PBEsol predicts that Hf2ZrPt3Ni3Zn3 [Imm2] (remark: doubtful: the cell and its end members may not have kept one structure) has an enthalpy of mixing ΔH_mix from the F-43m end members HfPtNiZn and ZrPtNiZn of 0.006 meV atom⁻¹.